Calculations on the (100) surface of Sr2Pd2Ga (Fdd2) (7.6 Å film) with HSE06 (remark: doubtful: it includes the strain energy of another functional's geometry) yield a γ$_{surf}$ of 0.86 J/m^2.

With HISS, we obtain for the SrRhGe$_{3}$ (100) surface (I4mm) (thickness t = 8.8 Å) a density of electronic states g(E) within roughly 0.2 eV on either side of the Fermi level of 0.440 states/eV per atom.

Calculations on the neutral He interstitial in cotunnite-type calcium hydride (Pnma) (calculated in a cell of 24 atoms) with HSE06@PBE yield a computed largest energy gap near the Fermi level of 4.127 eV and a computed energy gap between occupied and unoccupied states of 4.127 eV.

With r²SCAN, we obtain for BaCaCdPAs (Cmc2$_{1}$) a formation energy per atom of -1.15 eV/atom.